First-principles data

PBEsol run on orthorhombic Li2AgAuHfS4 in No. 23 finished: wavenumber of the lowest-lying optical phonon at the Brillouin zone centre (negative if imaginary) = 19.02 1/cm, mean clamped-ion dielectric constant = 5.829, orientationally averaged refractive index in the long-wavelength limit = 2.414